Calculated properties

Lu2Fe2O3Se2 (I4/mmm), with the lattice vectors of Pr2Fe2O3Se2 / PBEsol (remark: doubtful) / electronic DOS in a window of about ±0.2 eV centered on the Fermi energy: 0.526 states/eV per atom
MgHfTiAg (P4mm) / PBEsol / electronic DOS in a window of about ±0.2 eV centered on the Fermi energy: 0.559 states/eV per atom / Fermi-surface average of vF: 3.561 10⁵ m/s